Calculated properties

We ran rev-vdW-DF2 on a Hf-for-Ti substitution in hexagonal La3TiSb5 (P63/mcm) (1 out of 4) (remark: doubtful: it includes the strain energy of another functional's geometry) and found that its substitutional energy is -0.33 eV.
When a Sb-for-S substitution (site 2 of 3) in hexagonal Y3CuSiS7 (P63) (1 out of 14) is calculated with r2SCAN, the substitutional energy is 3.89 eV.
When a Ga-for-Zn substitution in rhombohedral Sc4AgZn2In (R-3m) (1 out of 8) is calculated with r2SCAN, the substitutional energy is -0.52 eV.
We ran PBEsol on a La-for-Ba substitution in tetragonal BaGa4 (I4/mmm) (1 out of 5) and found that its substitutional energy is -0.20 eV.
When a Bi-for-Sb substitution in tetragonal Hf2Sb (I4/mmm) (1 out of 16) is calculated with r2SCAN, the substitutional energy is 0.87 eV.
When Sn substituting for Si (site 1 of 2) in Ge3Si2 (I-4m2) (1 in 20) is calculated with PBEsol, the substitutional energy is 0.25 eV.
When a Sb-for-Se substitution in a sheet of CdPSe2S (1 out of 12) is calculated with HSE06 (remark: doubtful), the substitutional energy is 1.95 eV.
We ran HSE06 on an Ag-for-Pd substitution (site 2 of 2) in orthorhombic BaPd3Ge (Imma) (1 out of 18) and found that its substitutional energy is 0.98 eV.
We ran r2SCAN on a Ge-for-Mg substitution in MgSiO3 post-perovskite (1 out of 6) and found that its substitutional energy is 5.56 eV.
We ran r2SCAN on a Na-for-Sr substitution (8-fold site) in monoclinic Sr2SiO4 (1 out of 8) and found that its substitutional energy is 4.95 eV.
When a Sn-for-Ga substitution in tetragonal Hf2Zn2Ga (P4/mbm) (1 out of 6) is calculated with BEEF-vdW, the substitutional energy is 0.40 eV.
When a Re-for-Mn substitution in a sheet of MgMn2O8 (1 out of 6) is calculated with HSE06 (remark: doubtful: it includes the strain energy of another functional's geometry), the substitutional energy is -5.00 eV.
We ran HSE06 on a Cr-for-Mn substitution in orthorhombic MnFe4B2P (Fmmm) (1 out of 4) (remark: doubtful: it includes the strain energy of another functional's geometry) and found that its substitutional energy is 0.59 eV.
We ran r2SCAN on a Cl-for-S substitution (next to 2 S) in monoclinic NaTlS3 (Cm) (1 out of 18) and found that its substitutional energy is -0.80 eV.
We ran PBEsol on an O-for-C substitution in hexagonal Nb4ZnAlC2 (P-6m2) (1 out of 8) and found that its substitutional energy is -1.46 eV.
We ran PBEsol+D3(BJ) on a Ga-for-Si substitution (site 1 of 4) in trigonal ordered Sn0.2Si0.8C (P3m1) (1 out of 16) (remark: doubtful: it includes the strain energy of another functional's geometry) and found that its substitutional energy is 2.02 eV.
When a Re-for-Zn substitution in chalcopyrite ZnSnP2 (I-42d) (1 out of 8) is calculated with PBEsol, the substitutional energy is 1.99 eV.
We ran r2SCAN+SOC on a Ga-for-Si substitution (site 4 of 5) in monoclinic Ta3Si5C8 (Pm) (1 out of 10) (remark: doubtful: it includes the strain energy of another functional's geometry) and found that its substitutional energy is 0.23 eV.
We ran BEEF-vdW on Mg substituting for Zn in BaZn3P3 (Pm-3n) (1 in 12) (remark: doubtful: it includes the strain energy of another functional's geometry) and found that its substitutional energy is -0.41 eV.
We ran r2SCAN+D3(BJ) on P substituting for S in Ag2CdSnS4 (I-42m) (1 in 16) and found that its substitutional energy is 1.71 eV.
When Ge substituting for As (next to 4 Al) in Ga3Al2As3Sb2 (C2) (1 in 9) is calculated with PET-OMAD-S+D3(BJ) (machine-learned potential), the substitutional energy is 1.26 eV.
We ran HSE06+D3(BJ) on a Sc-for-Zr substitution in monoclinic ordered Zr0.5Ti0.5Se2 (P2/m) (1 out of 4) and found that its substitutional energy is 0.00 eV.
We ran SevenNet-0+D3(BJ) (machine-learned potential) on a Sb-for-Zn substitution in monoclinic Ba2ZnO2Cl2 (C2/m) (1 out of 6) and found that its substitutional energy is 0.94 eV.
When Y substituting for Ag in chalcopyrite AgGaS2 (I-42d) (1 in 16) is calculated with r2SCAN+D3(BJ) (remark: doubtful), the substitutional energy is -0.52 eV.